First-principles data

Within r2SCAN, VPd5Au2 (Pbam, #55) is found to have a mean Bader charge (V) of 1.33 e, a mean Bader charge (Pd) of -0.13 e and a mean Bader charge (Au) of -0.35 e.

LaZr3 (P4/mmm, #123) was studied in r2SCAN, where its mean Bader charge (La) equals 0.19 e and its mean Bader charge (Zr) equals -0.06 e.

Within r2SCAN, NbFe4In (F-43m, #216) is found to have a mean Bader charge (Nb) of 0.90 e, a mean Bader charge (Fe) of -0.25 e and a mean Bader charge (In) of 0.11 e.

Within r2SCAN, Zn4GaAl4 (I4/mmm, #139) is found to have a mean Bader charge (Zn) of -0.28 e, a mean Bader charge (Ga) of -0.59 e and a mean Bader charge (Al) of 0.42 e.